DFT results

bare Ru(0001), (cyclopentadienyl)tris(dimethylamido)hafnium adsorbed on a full inhibitor layer of butylamine (bound by BuNH2 → C4H10N* + ½ H2; 2.5 per nm²), less one molecule per cell,, 1.57 nm² cell / transition-state theory on r²SCAN+rVV10 (remark: not checked against measurements; with estimated vibrations) / Arrhenius activation energy for molecular desorption (250 °C) 2.09 eV / log10 of the desorption prefactor of the molecularly adsorbed species in s⁻¹ at 250 °C 23.9 / log10 of the rate coefficient for molecular desorption in s⁻¹ at 150 °C -1.1 / log10 of the rate coefficient for molecular desorption in s⁻¹ at 250 °C 3.7 / log10 of the rate coefficient for molecular desorption in s⁻¹ at 350 °C 6.9
methylated a-SiO₂ slab modeling SiOCH, bearing 2.8 Si-CH₃ groups and 1.4 OH groups per nm², tricarbonyl(trimethylenemethane)ruthenium adsorbed on a full inhibitor layer of octylphosphonic acid (bound by OctPO3H2 + OH* → PC8H18O3* + H2O; 0.7 per nm²), surface cell area 1.45 nm² / transition-state theory on r²SCAN+rVV10 (remark: not checked against measurements; one patch of a glass that a learned potential made; the slab may have a lower form; with estimated vibrations) / Arrhenius activation energy for molecular desorption (250 °C) 0.52 eV / log10 of the desorption prefactor of the molecularly adsorbed species in s⁻¹ at 250 °C 17.6 / log10 of the rate coefficient for molecular desorption in s⁻¹ at 150 °C 11.3 / log10 of the rate coefficient for molecular desorption in s⁻¹ at 250 °C 12.5
bare TiN(100) surface, RuO4 adsorbed on a full inhibitor layer of pyridine (bound by pyridine → C5H4N* + ½ H2; 4.5 per nm²), surface cell area 1.78 nm² / transition-state theory on rev-vdW-DF2//r²SCAN+rVV10 (remark: not checked against measurements; its electronic state is in doubt; the adsorbed precursor is ionized, so this holds only at about one per cell; with estimated vibrations) / Arrhenius activation energy for molecular desorption (250 °C) 1.25 eV / log10 of the rate coefficient for molecular desorption in s⁻¹ at 150 °C 0.4 / log10 of the rate coefficient for molecular desorption in s⁻¹ at 250 °C 3.3 / log10 of the rate coefficient for molecular desorption in s⁻¹ at 350 °C 5.2
a-Si₃N₄ slab terminated by NH₂ (4.3 nm⁻²) and NH (4.3 nm⁻²), methoxo(methyl)bis(methylcyclopentadienyl)hafnium adsorbed on a full inhibitor layer of acetylacetone (enol) (bound by Hacac + NH2* → C5H7O2* + NH3; 3.4 per nm²), less one molecule per cell,, surface cell area 1.16 nm² / transition-state theory on optB88-vdW//r²SCAN+rVV10 (remark: not checked against measurements; one patch of a glass that a learned potential made; the slab has a lower form; with estimated vibrations) / Arrhenius activation energy for molecular desorption (250 °C) 1.09 eV / log10 of the rate coefficient for molecular desorption in s⁻¹ at 150 °C 5.7 / log10 of the rate coefficient for molecular desorption in s⁻¹ at 250 °C 8.2 / log10 of the rate coefficient for molecular desorption in s⁻¹ at 350 °C 9.9
bare W(110), tetrakis(dimethylamido)hafnium adsorbed on a full inhibitor layer of 2,2,6,6-tetramethyl-3,5-heptanedione (enol) (bound by Hthd → C11H19O2* + ½ H2; 1.3 per nm²), less one molecule per cell,, 1.48 nm² cell / transition-state theory on optB88-vdW//r²SCAN+rVV10 (remark: not checked against measurements; with estimated vibrations) / Arrhenius activation energy for molecular desorption (250 °C) 2.86 eV / log10 of the rate coefficient for molecular desorption in s⁻¹ at 150 °C -10.5 / log10 of the rate coefficient for molecular desorption in s⁻¹ at 250 °C -3.9 / log10 of the rate coefficient for molecular desorption in s⁻¹ at 350 °C 0.5
native oxide of molybdenum, modeled as amorphous MoO₃ with 4.1 OH per nm², tetrakis(dimethylamido)hafnium adsorbed on a full inhibitor layer of butanethiol (bound by BuSH + OH* → C4H9S* + H2O; 4.1 per nm²), less one molecule per cell,, surface cell area 1.46 nm² / transition-state theory on r²SCAN+rVV10 (remark: not checked against measurements; one patch of a glass that a learned potential made; with estimated vibrations) / Arrhenius activation energy for molecular desorption (250 °C) 0.87 eV / log10 of the desorption prefactor of the molecularly adsorbed species in s⁻¹ at 250 °C 19.1 / log10 of the rate coefficient for molecular desorption in s⁻¹ at 150 °C 8.7 / log10 of the rate coefficient for molecular desorption in s⁻¹ at 250 °C 10.7 / log10 of the rate coefficient for molecular desorption in s⁻¹ at 350 °C 12.1
amorphous WO₃ with 4.1 OH/nm² (model of the native oxide on W), Mo(C6H6)2 adsorbed, surface cell area 1.46 nm² / transition-state theory on optB88-vdW//r²SCAN+rVV10 (remark: not checked against measurements; a structure isn't fully relaxed; an electron probably moves on adsorption; may be too low, as electrons probably enter the slab's coarsely sampled conduction band; one patch of a glass that a learned potential made; the adsorbed molecule is an ion) / Arrhenius activation energy for molecular desorption (250 °C) 1.42 eV / log10 of the rate coefficient for molecular desorption in s⁻¹ at 150 °C -0.4 / log10 of the rate coefficient for molecular desorption in s⁻¹ at 250 °C 2.9 / log10 of the rate coefficient for molecular desorption in s⁻¹ at 350 °C 5.0 / log10 of the rate coefficient for molecular desorption in s⁻¹ at 450 °C 6.6
amorphous Al2O3 with 7.2 OH per nm², methoxo(methyl)bis(methylcyclopentadienyl)hafnium adsorbed, 2.22 nm² cell / transition-state theory on rev-vdW-DF2//r²SCAN+rVV10 (remark: not checked against measurements; includes a rearrangement of the surface; one patch of a glass that a learned potential made; the slab has a lower form) / Arrhenius activation energy for molecular desorption (250 °C) 1.02 eV / log10 of the rate coefficient for molecular desorption in s⁻¹ at 150 °C 10.5 / log10 of the rate coefficient for molecular desorption in s⁻¹ at 250 °C 12.9
bare C54 TiSi₂(001) surface, butylphosphonic acid adsorbed, surface cell area 1.57 nm² / transition-state theory on optB88-vdW//r²SCAN+rVV10 (remark: not checked against measurements; the slab has a lower form) / Arrhenius activation energy for molecular desorption (250 °C) 2.35 eV / log10 of the rate coefficient for molecular desorption in s⁻¹ at 150 °C -7.8 / log10 of the rate coefficient for molecular desorption in s⁻¹ at 250 °C -2.4 / log10 of the rate coefficient for molecular desorption in s⁻¹ at 350 °C 1.2 / log10 of the rate coefficient for molecular desorption in s⁻¹ at 450 °C 3.8
AlN(0001) surface terminated by NH₂ on three quarters of the top Al and by NH₃ on the remaining quarter, tetrakis(ethylmethylamido)hafnium adsorbed, surface cell area 1.00 nm² / transition-state theory on r²SCAN+rVV10 (remark: not checked against measurements; crowded by its periodic images; the polar slab has an unscreened field) / Arrhenius activation energy for molecular desorption (250 °C) 0.89 eV / log10 of the desorption prefactor of the molecularly adsorbed species in s⁻¹ at 250 °C 19.9 / log10 of the rate coefficient for molecular desorption in s⁻¹ at 150 °C 9.3 / log10 of the rate coefficient for molecular desorption in s⁻¹ at 250 °C 11.3 / log10 of the rate coefficient for molecular desorption in s⁻¹ at 350 °C 12.7
Cu₂O(100) with a bridging OH density of 5.6 nm⁻², as a model of the native oxide on Cu, bis(ethylcyclopentadienyl)ruthenium adsorbed on a full inhibitor layer of acetylacetone (enol) (bound by Hacac + OH* → C5H7O2* + H2O; 2.8 per nm²), less one molecule per cell,, surface cell area 1.43 nm² / transition-state theory on optB88-vdW//r²SCAN+rVV10 (remark: not checked against measurements; with estimated vibrations) / Arrhenius activation energy for molecular desorption (250 °C) 0.99 eV / log10 of the rate coefficient for molecular desorption in s⁻¹ at 150 °C 6.4 / log10 of the rate coefficient for molecular desorption in s⁻¹ at 250 °C 8.7 / log10 of the rate coefficient for molecular desorption in s⁻¹ at 350 °C 10.2
amorphous HfO2 with 6.7 OH per nm², MoCl5 adsorbed on a full inhibitor layer of (dimethylamino)trimethylsilane (bound by SiMe3(NMe2) + H* → SiC3H9* + C2H7N; 2.5 per nm²), less one molecule per cell,, 1.19 nm² cell / transition-state theory on optB88-vdW//r²SCAN+rVV10 (remark: not checked against measurements; one patch of a glass that a learned potential made; with estimated vibrations) / Arrhenius activation energy for molecular desorption (400 °C) 2.03 eV / log10 of the rate coefficient for molecular desorption in s⁻¹ at 250 °C -0.5 / log10 of the rate coefficient for molecular desorption in s⁻¹ at 400 °C 3.8 / log10 of the rate coefficient for molecular desorption in s⁻¹ at 550 °C 6.6